r²SCAN+rVV10 run on NaBS2 in R-3c finished: magnetization M = 0.00 μB/atom